Compound & Symmetry & System & Method & Result \\
\hline
MnV2Ti & Immm, no. 71 & Ti_V⁰ center, 36-atom cell & HSE06 & density of states within about 0.4 eV of the Fermi energy 0.734 states/eV per atom \\
LaCaO4 & Cm, no. 8 & - & PBEsol & minimum distance between any two atoms 1.377 Å \\